{"compound": "Sc2SbSe", "space_group": "R3m, No. 160", "method": "HISS", "electronic density of states near the Fermi level (within about 0.2 eV) [states/eV per atom]": 0.582, "average v_F [10⁵ m/s]": 3.424}
{"compound": "Pt3ZnGa2", "space_group": "P4/mmm, No. 123", "method": "DFT (r2SCAN)", "electronic density of states near the Fermi level (within about 0.2 eV) [states/eV per atom]": 0.275, "intraband plasma frequency ω_p (isotropic average) [eV]": 7.676, "ab-plane unscreened plasma frequency [eV]": 8.674, "c-axis Drude plasma frequency [eV]": 5.124, "orientationally averaged ρλ figure of merit [10⁻¹⁶ Ω m²]": 9.312, "ρ_0λ within the basal plane [10⁻¹⁶ Ω m²]": 7.308}
{"compound": "ZnCo3Al2", "space_group": "P4/mmm, No. 123", "method": "hybrid DFT (HSE06)", "electronic density of states near the Fermi level (within about 0.2 eV) [states/eV per atom]": 0.205}
{"compound": "Cd5Cu", "space_group": "P4/mmm, No. 123", "system": "same cell size and shape as Au5Cu", "method": "DFT (r2SCAN)", "electronic density of states near the Fermi level (within about 0.2 eV) [states/eV per atom]": 0.291}
{"compound": "FePtO3", "space_group": "R-3", "method": "vdW-DF2", "remark": "not the ground state", "electronic density of states near the Fermi level (within about 0.2 eV) [states/eV per atom]": 0.878, "largest local magnetic moment (spin contribution) [μB]": 3.542}
{"compound": "HfV2S6", "space_group": "P-31m", "method": "DFT (r2SCAN)", "electronic density of states near the Fermi level (within about 0.2 eV) [states/eV per atom]": 0.529, "spin polarization near the Fermi level [%]": 97.63, "largest local magnetic moment (spin contribution) [μB]": 1.144}
{"compound": "ordered Sr0.5Ca0.5AuGa", "space_group": "P-3m1, No. 164", "system": "+0.75% [1-100] uniaxial strain", "method": "HISS", "electronic density of states near the Fermi level (within about 0.2 eV) [states/eV per atom]": 0.416, "E(ε) − E(0) [meV/atom]": 0.266, "uniaxial normal stress (compression negative) [GPa]": 0.665}
{"compound": "ZrNiCu", "space_group": "I4mm, No. 107", "system": "same cell size and shape as TiNiCu", "method": "DFT (PBEsol)", "electronic density of states near the Fermi level (within about 0.2 eV) [states/eV per atom]": 0.462, "average v_F [10⁵ m/s]": 4.569}
{"compound": "ZrIr2Zn", "space_group": "P4/mmm", "system": "+1.5% biaxial strain in the (110) plane, other dimensions held", "method": "WC", "electronic density of states near the Fermi level (within about 0.2 eV) [states/eV per atom]": 0.238, "average v_F [10⁵ m/s]": 5.596}
{"compound": "RhPt5", "space_group": "C2/m, No. 12", "system": "+3.6% [100] uniaxial strain", "method": "hybrid DFT (HSE06)", "electronic density of states near the Fermi level (within about 0.2 eV) [states/eV per atom]": 1.214, "E(ε) − E(0) [meV/atom]": 5.113, "uniaxial normal stress (compression negative) [GPa]": 2.963}
{"compound": "LaAu4Sb", "space_group": "F-43m, No. 216", "method": "hybrid DFT (HSE06)", "remark": "doubtful: the average over energy may be far from the value at the Fermi level itself, and can even change the other way", "electronic density of states near the Fermi level (within about 0.2 eV) [states/eV per atom]": 0.211}
{"compound": "ordered Hf1.5Ti0.5Pd", "space_group": "P4mm, No. 99", "system": "-2.4% (001) biaxial strain", "method": "DFT (r2SCAN)", "electronic density of states near the Fermi level (within about 0.2 eV) [states/eV per atom]": 0.671, "avg. in-plane stress (+ = tension) [GPa]": -2.547}
{"compound": "SrMgAuSi2", "space_group": "I-4m2", "method": "HISS+SOC", "electronic density of states near the Fermi level (within about 0.2 eV) [states/eV per atom]": 0.180}
{"compound": "La4SnP", "space_group": "P4/mmm, No. 123", "method": "DFT (r2SCAN)", "electronic density of states near the Fermi level (within about 0.2 eV) [states/eV per atom]": 0.823, "intraband plasma frequency ω_p (isotropic average) [eV]": 2.730, "ab-plane unscreened plasma frequency [eV]": 2.746, "c-axis Drude plasma frequency [eV]": 2.697, "orientationally averaged ρλ figure of merit [10⁻¹⁶ Ω m²]": 23.76, "ρ_0λ within the basal plane [10⁻¹⁶ Ω m²]": 23.71}
{"compound": "Sc3C2", "space_group": "R-3c, No. 167", "method": "DFT (r2SCAN)", "electronic density of states near the Fermi level (within about 0.2 eV) [states/eV per atom]": 0.650, "energy difference ΔE with respect to the P-3m1 phase [meV/atom]": 45.30}
{"compound": "CdPb2As2", "space_group": "R-3m, No. 166", "system": "same cell size and shape as CdSn2As2", "method": "r2SCAN+rVV10+SOC", "electronic density of states near the Fermi level (within about 0.2 eV) [states/eV per atom]": 0.249}